Computed values

| Crystal | Symmetry | Case | Method | Result | experiment |
|---|---|---|---|---|---|
| SnHf₂S₆ | P3̄m1, #164 | - | r²SCAN+rVV10 | mass per unit volume 5.45 g/cm3; energy relative to competing phases 0 meV/atom; atomization energy per atom 5.30 eV atom⁻¹ | - |
| AlCr3O6 | C2 | - | r²SCAN+U | mass per unit volume 4.92 g/cm3; energy relative to competing phases 12 meV/atom | - |
| Ca₃Si₂P₄ | P2₁/c, #14 | - | DFT-r2SCAN | mass per unit volume 2.53 g/cm3; energy relative to competing phases -67 meV/atom; atomization energy per atom 4.28 eV atom⁻¹ | - |
| GaTiOs₂ | Fm3̄m, #225 | - | DFT-r2SCAN | mass per unit volume 14.59 g/cm3; energy relative to competing phases 58 meV/atom; atomization energy per atom 6.38 eV atom⁻¹; total density of states (TDOS) at EF 0.48 per eV per atom | - |
| Ni₂V₃Si | Fd3̄m, #227 | - | r²SCAN+rVV10 | mass per unit volume 6.69 g/cm3; energy relative to competing phases 72 meV/atom; atomization energy per atom 5.26 eV atom⁻¹; total density of states (TDOS) at EF 0.63 per eV per atom | - |
| InNi₂Th₂ | P4/mbm, #127 | - | DFT-r2SCAN | mass per unit volume 10.71 g/cm3; energy relative to competing phases -60 meV/atom; atomization energy per atom 5.25 eV atom⁻¹; total density of states (TDOS) at EF 0.73 per eV per atom | - |
| PdTl₂Br₅Cl | I4, #79 | - | r²SCAN+rVV10 | mass per unit volume 6.15 g/cm3; energy relative to competing phases 2 meV/atom; atomization energy per atom 2.67 eV atom⁻¹ | - |
| WAgF₈ | P2₁/m, #11 | - | r²SCAN+U | mass per unit volume 4.56 g/cm3; energy relative to competing phases 62 meV/atom | - |
| NiPO2F3 | Cc | - | r²SCAN+U+rVV10 | mass per unit volume 3.20 g/cm3 | - |
| CdCaBaSb₂ | Cmc2₁, #36 | - | r²SCAN+rVV10 | mass per unit volume 5.40 g/cm3; energy relative to competing phases -50 meV/atom; atomization energy per atom 3.34 eV atom⁻¹ | - |
| AlCu₃TiSc | R3m, #160 | treated as non-magnetic | DFT-r2SCAN | mass per unit volume 5.89 g/cm3; atomization energy per atom 4.25 eV atom⁻¹; total density of states (TDOS) at EF 0.86 per eV per atom | - |
| V₂ZnO₆ | I4/mmm, #139 | - | DFT-PBE | mass per unit volume 1.75 g/cm3; energy relative to competing phases -29 meV/atom; atomization energy per atom 5.58 eV atom⁻¹ | V2ZnO6 (C2): density 4350 kg/m³ |